With MACE-MPA-0 (machine-learned potential), we obtain for tetragonal ordered AlAs0.8Sb0.2 in I-4m2 a GH of 31.59 GPa, an E_VRH of 82.99 GPa, a second-order elastic constant C11 of 122.8 GPa, a second-order elastic constant C12 of 35.90 GPa, a second-order elastic constant C13 of 61.93 GPa and a second-order elastic constant C33 of 103.3 GPa.
Calculations on hexagonal NiPd in P-6m2 with MACE-MPA-0 (machine-learned potential) yield a GH of 65.04 GPa, an E_VRH of 172.9 GPa, a second-order elastic constant C11 of 259.5 GPa, a second-order elastic constant C12 of 137.4 GPa, a second-order elastic constant C13 of 105.2 GPa and a second-order elastic constant C33 of 301.8 GPa.
With MACE-MPA-0 (machine-learned potential), we obtain for AlIn2Ga5As8 in Cm a GH of 27.34 GPa, an E_VRH of 71.17 GPa, a Γ-point frequency of the computational cell's topmost phonon branch of 327.8 1/cm, a mixing energy relative to In3Ga5As8 and Al3Ga5As8 in the Cm structure of 6.042 meV per atom, a polycrystalline Poisson's ratio ν (Hill average) of 0.302 and an empirical-model Hv of 4.128 GPa.
Calculations on orthorhombic WLaB4 in Cmmm with PET-MAD-S 1.6 (machine-learned potential) yield a GH of 158.5 GPa, an E_VRH of 368.7 GPa, a Γ-point frequency of the computational cell's topmost phonon branch of 806.0 1/cm, a polycrystalline Poisson's ratio ν (Hill average) of 0.164, a longitudinal wave velocity of the polycrystalline aggregate of 6.665 km s⁻¹ and a S-wave velocity of the polycrystalline material of 4.227 km s⁻¹.
With PET-OMat-S (machine-learned potential), we obtain for rhombohedral ordered Cd0.4Zn0.6S0.6Se0.4 in R3m a GH of 22.96 GPa, an E_VRH of 60.51 GPa, a second-order elastic constant C11 of 84.66 GPa, a second-order elastic constant C12 of 40.73 GPa, a second-order elastic constant C13 of 34.90 GPa and a second-order elastic constant C33 of 108.9 GPa.
Calculations on orthorhombic Nb2Ta in Fmmm with PET-OMat-S (machine-learned potential) yield a GH of 13.82 GPa, an E_VRH of 40.38 GPa, a polycrystalline Poisson's ratio ν (Hill average) of 0.461, a longitudinal wave velocity of the polycrystalline aggregate of 4.155 km s⁻¹, a S-wave velocity of the polycrystalline material of 1.116 km s⁻¹ and a Debye temperature from elastic constants of 143.9 K.
Calculations on tetragonal Ti4NiCoRh2 in P4/mmm with PET-OMat-S (machine-learned potential) yield a GH of 26.37 GPa, an E_VRH of 75.19 GPa, a second-order elastic constant C11 of 181.3 GPa, a second-order elastic constant C12 of 175.2 GPa, a second-order elastic constant C13 of 147.3 GPa and a second-order elastic constant C33 of 210.3 GPa.
Calculations on B12Ge2C in Cm with MACE-MPA-0 (machine-learned potential) yield a GH of 69.60 GPa, an E_VRH of 177.2 GPa, a Γ-point frequency of the computational cell's topmost phonon branch of 1148 1/cm, a polycrystalline Poisson's ratio ν (Hill average) of 0.273, a longitudinal wave velocity of the polycrystalline aggregate of 8.116 km s⁻¹ and a S-wave velocity of the polycrystalline material of 4.534 km s⁻¹.
Calculations on InGaNSb in P3m1 with PET-OMat-S (machine-learned potential) yield a GH of 18.02 GPa, an E_VRH of 49.36 GPa, a second-order elastic constant C11 of 90.39 GPa, a second-order elastic constant C12 of 57.00 GPa, a second-order elastic constant C13 of 39.66 GPa and a second-order elastic constant C33 of 116.2 GPa.
With PET-OMat-S (machine-learned potential), we obtain for triclinic ordered In0.8Al0.2Sb0.8As0.2 in P1 a GH of 21.23 GPa, an E_VRH of 54.31 GPa, a Γ-point frequency of the computational cell's topmost phonon branch of 302.8 1/cm and a mixing energy relative to In4AlSb5 and In4AlAs5 in the I-4 structure of 4.410 meV per atom.
Calculations on rhombohedral ordered BiTe0.5Se0.5 in R-3m with PET-OMat-S (machine-learned potential) yield a GH of 15.10 GPa, an E_VRH of 40.93 GPa, a second-order elastic constant C11 of 86.33 GPa, a second-order elastic constant C12 of 53.27 GPa, a second-order elastic constant C13 of 36.47 GPa and a second-order elastic constant C33 of 43.73 GPa.
With PET-OMAD-S (machine-learned potential), we obtain for monoclinic SnSi5 in C2/m a GH of 39.67 GPa, an E_VRH of 101.3 GPa, a polycrystalline Poisson's ratio ν (Hill average) of 0.277 and an empirical-model Hv of 5.990 GPa.
With PET-MAD-S 1.6 (machine-learned potential), we obtain for TiMoAlC in P-3m1 a GH of 110.2 GPa, an E_VRH of 264.9 GPa, a second-order elastic constant C11 of 280.5 GPa, a second-order elastic constant C12 of 69.41 GPa, a second-order elastic constant C13 of 90.76 GPa and a second-order elastic constant C33 of 269.8 GPa.
With GGA-PBEsol, we obtain for cubic Bi3Pt4La4Sb in P-43m a GH of 35.74 GPa, an E_VRH of 94.74 GPa, a Γ-point frequency of the computational cell's topmost phonon branch of 159.0 1/cm, a mixing energy relative to LaPtBi and LaPtSb in the F-43m structure of 0.094 meV per atom, a polycrystalline Poisson's ratio ν (Hill average) of 0.326 and a longitudinal wave velocity of the polycrystalline aggregate of 3.574 km s⁻¹.
With GGA-PBE, we obtain for zinc-blende Si0.5Ge0.5 in F-43m a GH of 56.19 GPa, an E_VRH of 134.3 GPa, a second-order elastic constant C11 of 130.5 GPa, a second-order elastic constant C12 of 45.08 GPa, a second-order elastic constant C44 of 67.49 GPa and a polycrystalline Poisson's ratio ν (Hill average) of 0.196.
Calculations on Ge5SSeTe3 in Cm with SevenNet-l3i5 (machine-learned potential) yield a GH of 12.42 GPa, an E_VRH of 32.34 GPa, a polycrystalline Poisson's ratio ν (Hill average) of 0.302, a longitudinal wave velocity of the polycrystalline aggregate of 2.835 km s⁻¹, a S-wave velocity of the polycrystalline material of 1.511 km s⁻¹ and a Debye temperature from elastic constants of 169.3 K.
Calculations on Sn3Se2S4 in P-1 with MACE-MPA-0+D3(BJ) (machine-learned potential) yield a GH of 23.96 GPa, an E_VRH of 59.37 GPa and a polycrystalline Poisson's ratio ν (Hill average) of 0.239.
Calculations on monoclinic ordered Cs2Sb1.5As1.5 in Cm with PET-OMat-S (machine-learned potential) yield a GH of 5.08 GPa, an E_VRH of 12.99 GPa, a Γ-point frequency of the computational cell's topmost phonon branch of 261.1 1/cm, a polycrystalline Poisson's ratio ν (Hill average) of 0.280, a longitudinal wave velocity of the polycrystalline aggregate of 2.042 km s⁻¹ and a S-wave velocity of the polycrystalline material of 1.129 km s⁻¹.
With PET-OMat-S+D3(BJ) (machine-learned potential), we obtain for orthorhombic AlGaSbBi in I212121 a GH of 26.09 GPa, an E_VRH of 65.95 GPa, a Γ-point frequency of the computational cell's topmost phonon branch of 318.8 1/cm and a mixing energy relative to Ga2SbBi and Al2SbBi in the I-42d structure of 3.481 meV per atom.
Calculations on monoclinic ordered Sn0.5Ge2.5N4 in Pm with GGA-PBEsol yield a GH of 64.90 GPa, an E_VRH of 169.3 GPa, a Γ-point frequency of the computational cell's topmost phonon branch of 914.9 1/cm, a mixing energy relative to Sn3N4 and Ge3N4 in the P63/m structure of 37.66 meV per atom, a polycrystalline Poisson's ratio ν (Hill average) of 0.304 and an empirical-model Hv of 9.800 GPa.
Calculations on tetragonal AlK2F5 in P4/mmm with GGA-PBEsol yield a GH of 15.84 GPa, an E_VRH of 40.27 GPa, a second-order elastic constant C11 of 50.95 GPa, a second-order elastic constant C12 of 5.15 GPa, a second-order elastic constant C13 of 15.56 GPa and a second-order elastic constant C33 of 114.5 GPa.
Calculations on tetragonal SnSi2Ge3 in I-4m2 with GGA-PBE yield a GH of 44.71 GPa, an E_VRH of 108.6 GPa, a second-order elastic constant C11 of 130.0 GPa, a second-order elastic constant C12 of 18.47 GPa, a second-order elastic constant C13 of 41.03 GPa and a second-order elastic constant C33 of 109.2 GPa.
With PET-MAD-S 1.6+D3(BJ) (machine-learned potential), we obtain for monoclinic Pt2TiS2Se4 in Cm a GH of 22.23 GPa, an E_VRH of 56.19 GPa and a polycrystalline Poisson's ratio ν (Hill average) of 0.264.
Calculations on Si5Ge4Sn in R3m with PET-OMAD-S (machine-learned potential) yield a GH of 37.34 GPa, an E_VRH of 95.42 GPa, a second-order elastic constant C11 of 127.7 GPa, a second-order elastic constant C12 of 45.88 GPa, a second-order elastic constant C13 of 39.57 GPa and a second-order elastic constant C33 of 138.0 GPa.